Computed values

| formula | symmetry | system | theory | remark | result |
|---|---|---|---|---|---|
| Mo2Ti | Cmmm | - | PET-OMAD-S (machine-learned potential) | - | formation energy per atom -0.1 eV per atom |
| NaO6Pb2Sc | R3 | - | HLE17 | - | average electron effective mass 0.52 m₀ |
| CaS2Sn2SrTe2 | P2/m | - | optB86b-vdW | - | volume 30 A^3/atom |
| B2GaN2P | I-4m2 | +1.2% biaxial strain in the (001) plane | PBEsol | - | minimum optical phonon frequency ω_min at the Γ point (imaginary modes negative) 219.2 1/cm; lattice thermal conductivity (κxx + κyy + κzz)/3 at 300 K 30.56 W/(m K); κL (⊥ c, 300 K) 36.04 W/(m K); lattice thermal conductivity (κxx + κyy + κzz)/3 at 300 K with one isotope per element 31.95 W/(m K) |
| Cu3InS2 | C2/m | - | PBEsol | - | θD from elastic constants 219.2 K |
| Sn2SSe3 | C2/m | - | LDA | doubtful: it includes the strain energy of another functional's geometry | formation energy per atom -0.4 eV per atom |
| AsP5Ta2V4 | Cm | - | r2SCAN | - | theoretical density 7.654 g/cm³; nearest-neighbor distance averaged over all atoms 2.423 Å; lattice parameter a 11.47 Å; unit-cell parameter b 3.239 Å; cell length c 9.681 Å; β angle of the conventional unit cell 106.4 ° |
| CNNb2 | Imm2 | - | OFR2 | - | theoretical energy gap 0.0 eV |